DFT results

compound	system	theory	remark	result
hydroxylated anatase TiO₂ (001) facet with 4.7 singly coordinated OH groups per nm²	Ti atom (in C2H8NOTi; bonded to O and N, and to 2 O of the surface) of the adsorbed product of the step (O)2Ti(NMe2)2* + H2O → (O)2Ti(NMe2)(OH)* + HNMe2 (earlier: Ti(NMe2)4 binds at O-H and loses NMe2 as HNMe2, then the grafted group loses NMe2 as HNMe2 to another O-H), areal coverage of 0.78 per square nanometer	r²SCAN ΔSCF on r²SCAN+rVV10 geometries	its lab check passed, but had no case like this; the real surface's full reconstruction is left out; one NMe2 had taken a further hydrogen beforehand, which the equation doesn't show; the product may have lower forms; less sure for a transition metal in a compound	initial-state part of BE(Ti 2p3/2) − BE(substrate Ti 2p3/2) -0.80 eV
clean (1̄11) face of HfO₂ in the monoclinic phase	Ti atom (in C9H21O3Ti; bonded to 3 O, and to 2 O of the surface) of the adsorbed product of the step Ti(OiPr)4 → Ti(OiPr)3* + OiPr*, areal coverage of 0.76 per square nanometer	r²SCAN ΔSCF on r²SCAN+rVV10 geometries	not checked against measurements; the product may have lower forms; less sure for a transition metal in a compound	initial-state part of the Ti 2p3/2 shift (relative to Ti bonded to 4 O in gaseous Ti(OiPr)4) 1.84 eV